Computed values

formula, symmetry, theory, result
Au₄Zn₃Al₅, "P4̄3m, no. 215", r²SCAN, "width of the transparency window above the lowest plasmon 0.00 eV; width of the photon-energy interval showing hyperbolic behaviour 0.00 eV; CIE 1976 a,b chroma 40; lightness index L* 92; CIELAB a* -7; b* color value (+ yellow, − blue) 39"
MoSi, "Pm3̄m, no. 221", r²SCAN, "width of the transparency window above the lowest plasmon 0.00 eV; width of the photon-energy interval showing hyperbolic behaviour 0.00 eV; CIE 1976 a,b chroma 16; lightness index L* 92; CIELAB a* -4; b* color value (+ yellow, − blue) 15"
MgBiSb2, P4/mmm, r2SCAN+rVV10, "width of the transparency window above the lowest plasmon 0.00 eV; width of the photon-energy interval showing hyperbolic behaviour 0.00 eV; CIE 1976 a,b chroma 2; lightness index L* 97; CIELAB a* 0.00; b* color value (+ yellow, − blue) 2"
ZrSBr, "Pmmn, no. 59", r2SCAN+rVV10, "width of the transparency window above the lowest plasmon 0.29 eV; width of the photon-energy interval showing hyperbolic behaviour 1.91 eV; CIE 1976 a,b chroma 21; lightness index L* 60; CIELAB a* 20; b* color value (+ yellow, − blue) 6"
Cs₅Ag₂Cl₄, "I4/mmm, no. 139", r²SCAN, "width of the transparency window above the lowest plasmon 4.60 eV; width of the photon-energy interval showing hyperbolic behaviour 0.75 eV; CIE 1976 a,b chroma 21; lightness index L* 38; CIELAB a* 17; b* color value (+ yellow, − blue) 12"
cubic perovskite BaNbO3, Pm-3m, r2SCAN+rVV10, "width of the transparency window above the lowest plasmon 0.49 eV; width of the photon-energy interval showing hyperbolic behaviour 0.00 eV; CIE 1976 a,b chroma 77; lightness index L* 50; CIELAB a* 68; b* color value (+ yellow, − blue) 36"
NaLiAu, Pnma, r²SCAN, "width of the transparency window above the lowest plasmon 0.00 eV; width of the photon-energy interval showing hyperbolic behaviour 0.00 eV; CIE 1976 a,b chroma 20; lightness index L* 89; CIELAB a* -7; b* color value (+ yellow, − blue) 19"
MgCuGe, "F4̄3m, no. 216", r²SCAN, "width of the transparency window above the lowest plasmon 0.31 eV; width of the photon-energy interval showing hyperbolic behaviour 0.00 eV; CIE 1976 a,b chroma 51; lightness index L* 67; CIELAB a* 49; b* color value (+ yellow, − blue) 15"
AgCd₂TaF₆, "P3̄1m, no. 162", r²SCAN, "width of the transparency window above the lowest plasmon 1.06 eV; width of the photon-energy interval showing hyperbolic behaviour 2.82 eV; CIE 1976 a,b chroma 3; lightness index L* 84; CIELAB a* -1; b* color value (+ yellow, − blue) 3"
rutile TaO₂, "P4₂/mnm, no. 136", r²SCAN, "width of the transparency window above the lowest plasmon 0.94 eV; width of the photon-energy interval showing hyperbolic behaviour 1.93 eV; CIE 1976 a,b chroma 1; lightness index L* 67; CIELAB a* 0.00; b* color value (+ yellow, − blue) 0.00"
LiCaBiTe, P4/nmm, r2SCAN+rVV10, "width of the transparency window above the lowest plasmon 0.00 eV; width of the photon-energy interval showing hyperbolic behaviour 1.71 eV; CIE 1976 a,b chroma 27; lightness index L* 60; CIELAB a* 27; b* color value (+ yellow, − blue) 5"
ReO₂F₂, "P4/mmm, no. 123", r2SCAN+rVV10, "width of the transparency window above the lowest plasmon 1.11 eV; width of the photon-energy interval showing hyperbolic behaviour 1.79 eV; CIE 1976 a,b chroma 60; lightness index L* 48; CIELAB a* 53; b* color value (+ yellow, − blue) 28"
Sr₂Bi₂ICl, "P4/nmm, no. 129", r²SCAN, "width of the transparency window above the lowest plasmon 0.00 eV; width of the photon-energy interval showing hyperbolic behaviour 2.23 eV; CIE 1976 a,b chroma 43; lightness index L* 81; CIELAB a* -4; b* color value (+ yellow, − blue) 42"
Sc₂TiN₃, "P3̄m1, no. 164", r²SCAN, "width of the transparency window above the lowest plasmon 0.00 eV; width of the photon-energy interval showing hyperbolic behaviour 0.25 eV; CIE 1976 a,b chroma 4; lightness index L* 52; CIELAB a* -2; b* color value (+ yellow, − blue) 3"
Li₂CaC₆P, "R3m, no. 160", r2SCAN+rVV10, "width of the transparency window above the lowest plasmon 0.00 eV; width of the photon-energy interval showing hyperbolic behaviour 1.42 eV; CIE 1976 a,b chroma 9; lightness index L* 43; CIELAB a* 7; b* color value (+ yellow, − blue) -6"
Li₁₅Cu₈Al₆, "R3̄m, no. 166", r²SCAN, "width of the transparency window above the lowest plasmon 0.00 eV; width of the photon-energy interval showing hyperbolic behaviour 0.00 eV; CIE 1976 a,b chroma 17; lightness index L* 93; CIELAB a* -4; b* color value (+ yellow, − blue) 17"
NaSrHg₂, "Fm3̄m, no. 225", r²SCAN, "width of the transparency window above the lowest plasmon 0.00 eV; width of the photon-energy interval showing hyperbolic behaviour 0.00 eV; CIE 1976 a,b chroma 36; lightness index L* 91; CIELAB a* -5; b* color value (+ yellow, − blue) 35"
RbLuI₃, "P6₃/mmc, no. 194", r2SCAN+rVV10, "width of the transparency window above the lowest plasmon 3.00 eV; width of the photon-energy interval showing hyperbolic behaviour 0.71 eV; CIE 1976 a,b chroma 4; lightness index L* 35; CIELAB a* 0.00; b* color value (+ yellow, − blue) -4"
SrCuO2, Cmcm, r²SCAN, "width of the transparency window above the lowest plasmon 0.54 eV; width of the photon-energy interval showing hyperbolic behaviour 2.10 eV; CIE 1976 a,b chroma 23; lightness index L* 63; CIELAB a* 4; b* color value (+ yellow, − blue) 23"
Ca₂AgO₃, "Immm, no. 71", r2SCAN+rVV10, "width of the transparency window above the lowest plasmon 0.86 eV; width of the photon-energy interval showing hyperbolic behaviour 1.95 eV; CIE 1976 a,b chroma 29; lightness index L* 59; CIELAB a* 16; b* color value (+ yellow, − blue) 25"
Cu₃S₂, "Pn3̄m, no. 224", r²SCAN, "width of the transparency window above the lowest plasmon 0.00 eV; width of the photon-energy interval showing hyperbolic behaviour 0.00 eV; CIE 1976 a,b chroma 21; lightness index L* 47; CIELAB a* -14; b* color value (+ yellow, − blue) -16"
PtAu₂Al₆, "P3̄m1, no. 164", r²SCAN, "width of the transparency window above the lowest plasmon 0.00 eV; width of the photon-energy interval showing hyperbolic behaviour 0.00 eV; CIE 1976 a,b chroma 59; lightness index L* 87; CIELAB a* 0.00; b* color value (+ yellow, − blue) 59"
SrBiI, "P4/nmm, no. 129", r²SCAN, "width of the transparency window above the lowest plasmon 0.01 eV; width of the photon-energy interval showing hyperbolic behaviour 2.11 eV; CIE 1976 a,b chroma 50; lightness index L* 78; CIELAB a* 3; b* color value (+ yellow, − blue) 50"
ScAlB₄, "P6/mmm, no. 191", r²SCAN, "width of the transparency window above the lowest plasmon 0.00 eV; width of the photon-energy interval showing hyperbolic behaviour 0.00 eV; CIE 1976 a,b chroma 15; lightness index L* 57; CIELAB a* 10; b* color value (+ yellow, − blue) -10"
Li₃RaHg₂, "P6/mmm, no. 191", r²SCAN, "width of the transparency window above the lowest plasmon 0.17 eV; width of the photon-energy interval showing hyperbolic behaviour 0.00 eV; CIE 1976 a,b chroma 12; lightness index L* 89; CIELAB a* -4; b* color value (+ yellow, − blue) 12"
NiSbS, P213, r²SCAN, width of the transparency window above the lowest plasmon 0.00 eV; width of the photon-energy interval showing hyperbolic behaviour 0.00 eV; lightness index L* 72; lowest of the three principal plasma energies 2.47 eV; plasmonic FOM (−Re ε/Im ε) at 633 nm 0.00
GaSb₂O₆, "P4₂/mnm, no. 136", r²SCAN, "width of the transparency window above the lowest plasmon 2.98 eV; width of the photon-energy interval showing hyperbolic behaviour 0.00 eV; CIE 1976 a,b chroma 16; lightness index L* 28; CIELAB a* -1; b* color value (+ yellow, − blue) -16"
Y₂PBr₂, "R3̄m, no. 166", r2SCAN+rVV10, "width of the transparency window above the lowest plasmon 0.64 eV; width of the photon-energy interval showing hyperbolic behaviour 1.33 eV; CIE 1976 a,b chroma 18; lightness index L* 51; CIELAB a* -8; b* color value (+ yellow, − blue) -17"
Li₂PdSb, "F4̄3m, no. 216", r²SCAN, "width of the transparency window above the lowest plasmon 0.56 eV; width of the photon-energy interval showing hyperbolic behaviour 0.00 eV; CIE 1976 a,b chroma 60; lightness index L* 49; CIELAB a* 60; b* color value (+ yellow, − blue) -3"
SrPb₂AuO₆, "Cmmm, no. 65", r²SCAN, "width of the transparency window above the lowest plasmon 0.86 eV; width of the photon-energy interval showing hyperbolic behaviour 0.65 eV; CIE 1976 a,b chroma 5; lightness index L* 51; CIELAB a* 3; b* color value (+ yellow, − blue) -5"
ArHfCl₃, "P6₃/mmc, no. 194", r2SCAN+rVV10, "width of the transparency window above the lowest plasmon 3.22 eV; width of the photon-energy interval showing hyperbolic behaviour 2.05 eV; CIE 1976 a,b chroma 47; lightness index L* 59; CIELAB a* 2; b* color value (+ yellow, − blue) 47"
LiAg4SbO4, P2/c, r2SCAN+rVV10, "width of the transparency window above the lowest plasmon 0.21 eV; width of the photon-energy interval showing hyperbolic behaviour 1.07 eV; CIE 1976 a,b chroma 12; lightness index L* 47; CIELAB a* -2; b* color value (+ yellow, − blue) -12"